O6RhSr3Y (R-3c), free holes by HSE06 + spin-orbit coupling (remark: The holes are so heavy that they may hop rather than move in bands, which the calculation assumes) => S at carrier concentration 1e+18 cm⁻³ and T = 300 K 740 μV/K, S at carrier concentration 1e+19 cm⁻³ and T = 300 K 542 μV/K, S at carrier concentration 1e+20 cm⁻³ and T = 300 K 345 μV/K, S at carrier concentration 1e+21 cm⁻³ and T = 300 K 155 μV/K
BaSr2Sb2 (P-3m1), holes by r²SCAN + spin-orbit coupling (remark: The undoped crystal's own electrons and holes change the coefficient by 10 μV/K or more up to 10¹⁸ per cm³ at 900 K, and the second set's often at heavier doping and lower temperature too. Those values hang on the gap, and on giving electrons and holes the same relaxation time. r2SCAN usually makes a gap too narrow. HSE06 gives these bands a gap of 1.58 eV) => S at carrier concentration 1e+18 cm⁻³ and T = 300 K 521 μV/K, S at carrier concentration 1e+19 cm⁻³ and T = 300 K 325 μV/K, S at carrier concentration 1e+20 cm⁻³ and T = 300 K 154 μV/K, S at carrier concentration 1e+21 cm⁻³ and T = 300 K 83 μV/K